Calculated properties

crystal & space group & theory & result \\
\hline
Fe2CoPd3 & Cmmm & r2SCAN+SOC & orbital moments (spins along a, Fe) 0.065 μB; orbital moments (spins along b, Fe) 0.062 μB \\
LaMnAs2 & #139 & r2SCAN+SOC & orbital moments (spins along c, Mn) 0.031 μB; orbital moments (spins along a, Mn) 0.023 μB \\
ScFe2Pd9 & #123 & r2SCAN+SOC & orbital moments (spins along c, Fe) 0.063 μB; orbital moments (spins along a, Fe) 0.061 μB \\
PdVS2 & R-3m & r2SCAN+SOC & orbital moments (spins along [0.50 1 −0.32], Pd) 0.003 μB; orbital moments (spins along [0.50 1 −0.32], V) -0.017 μB \\
Cr2Ru2N & #166 & r2SCAN+SOC & orbital moments (spins along [0.50 1 −0.03], Cr) 0.001 μB; orbital moments (spins along [0.50 1 −0.03], Ru) 0.010 μB; orbital moments (spins along [241], Cr) -0.008 μB; orbital moments (spins along [241], Ru) 0.017 μB \\
CrNi6Cu & #123 & r2SCAN+SOC & orbital moments (spins along c, Cr) 0.013 μB; orbital moments (spins along c, Cu) 0.000 μB; orbital moments (spins along a, Cr) 0.005 μB; orbital moments (spins along a, Cu) 0.002 μB \\
Mn2Co & #139 & r2SCAN+SOC & orbital moments (spins along c, Mn) 0.011 μB; orbital moments (spins along a, Mn) 0.009 μB; orbital moments (spins along a, Co) 0.055 μB \\
Cu2MnGeTe2S2 & #5 & r2SCAN+SOC & orbital moments (spins along [0.56 −0.05 1], Mn) 0.021 μB; orbital moments (spins along [−0.02 1 0.16], Mn) 0.011 μB \\
ScZr2TiO & P4/mmm & r2SCAN+SOC & orbital moments (spins along a, Ti) -0.024 μB \\
Mo3MnB4 & #25 & r2SCAN+SOC & orbital moments (spins along a, Mn) 0.025 μB; orbital moments (spins along c, Mn) 0.021 μB \\
Sc2FeAl4Si2 & #139 & r2SCAN+SOC & orbital moments (spins along [110], Fe) 0.030 μB; orbital moments (spins along [1 −1 0], Fe) 0.029 μB \\
MnNi14Ge & #123 & r2SCAN+SOC & orbital moments (spins along c, Mn) 0.014 μB; orbital moments (spins along a, Mn) 0.016 μB \\
Nb3Co8Pt & #156 & r2SCAN+SOC & orbital moments (spins along c, Pt) 0.047 μB \\
MnS2 & #12 & r2SCAN+SOC & orbital moments (spins along b, Mn) 0.003 μB; orbital moments (spins along [0.02 0 1], Mn) 0.003 μB \\
Co4MnS8 & #12 & r2SCAN+SOC & orbital moments (spins along b, Mn) 0.009 μB; orbital moments (spins along [0.28 0 1], Mn) 0.009 μB \\
Mn2RhSi & #119 & r2SCAN+SOC & orbital moments (spins along [1 0 0.39], Rh) 0.006 μB \\
MoMnP & #62 & r2SCAN+SOC & orbital moments (spins along c, Mo) -0.008 μB; orbital moments (spins along c, Mn) 0.030 μB; orbital moments (spins along b, Mo) 0.000 μB; orbital moments (spins along b, Mn) 0.040 μB \\
Cs2MnGeCl6 & #225 & r2SCAN+SOC & orbital moments (spins along [1 1 −1], Mn) 0.005 μB; orbital moments (spins along [1 −1 0], Mn) 0.005 μB \\
MnCo2Zn2 & #166 & r2SCAN+SOC & orbital moments (spins along c, Mn) 0.018 μB; orbital moments (spins along a, Mn) 0.014 μB \\
Cr2SnTeO8 & #65 & r2SCAN+SOC & orbital moments (spins along [1 0.79 0], Cr) -0.027 μB \\
ScZrFe10 & #47 & r2SCAN+SOC & orbital moments (spins along c, Zr) -0.020 μB; orbital moments (spins along b, Zr) -0.020 μB \\
LiTiTe2 & #164 & r2SCAN+SOC & orbital moments (spins along c, Ti) -0.036 μB; orbital moments (spins along c, Te) 0.015 μB; orbital moments (spins along a, Te) 0.010 μB \\
LaYCo2 & #26 & r2SCAN+SOC & orbital moments (spins along c, La) -0.012 μB; orbital moments (spins along c, Y) -0.009 μB; orbital moments (spins along a, La) -0.012 μB; orbital moments (spins along a, Y) -0.006 μB \\
RaLaZnRuO6 & #8 & r2SCAN+SOC & orbital moments (spins along [0.11 1 0.46], Ru) -0.007 μB; orbital moments (spins along [0.51 −0.28 1], Ru) -0.007 μB \\